First-principles data

formula, system, theory, electron affinity (EA) [eV]
SnS2, "sheet, two layers, parallel, S over a deeper S", rVV10, 5.38